{"formula": "Ca2AgAl", "sg": "P4/mmm", "xc": "r²SCAN", "plasma energy [eV]": 5.23, "rms band velocity at the Fermi level [×10⁵ m/s]": 6.65, "ρ0 × λ [×10⁻¹⁶ Ω m²]": 13.0, "min. plasma freq. [eV]": 4.72, "Drude plasma energy (maximum over directions) [eV]": 5.47, "product of bulk resistivity and mean free path (ρ0λ) along the optimal axis [×10⁻¹⁶ Ω m²]": 12.1}
{"formula": "La2CuAl3", "sg": "Fmmm", "xc": "r²SCAN", "plasma energy [eV]": 2.83, "rms band velocity at the Fermi level [×10⁵ m/s]": 2.98, "ρ0 × λ [×10⁻¹⁶ Ω m²]": 20.2, "min. plasma freq. [eV]": 2.69, "Drude plasma energy (maximum over directions) [eV]": 2.91, "product of bulk resistivity and mean free path (ρ0λ) along the optimal axis [×10⁻¹⁶ Ω m²]": 16.9}